First-principles data

Calculations on a defect pair of copper in an interstitial position and carbon at the silicon position in α-quartz SiO$_2$ (charge 0, spin 1/2, about C2 symmetry, nucleus: O with 2 Si at 1.61 Å, 3.14 Å from the atom with the most spin, mean of 2 alike) with r²SCAN on HSE06 geometries yield a ¹⁷O quadrupolar coupling constant C$_Q$ of -5.20 MHz and a Voronoi spin population of the atom of 0.003 electrons.
With r²SCAN on HSE06 geometries, we obtain for a defect pair of an oxygen vacancy and tin at the hafnium position in monoclinic HfO$_2$ (space group P2$_1$/c, No. 14) (charge -1, spin 1/2, on the O site with 3 Hf at a mean 2.08 Å, about C1 symmetry, nucleus: O with 2 Hf at 2.00 to 2.09 Å and 1 Sn at 2.12 Å, 2.12 Å from the atom with the most spin) a ¹⁷O quadrupolar coupling constant C$_Q$ of -2.00 MHz and a Voronoi spin population of the atom of 0.037 electrons.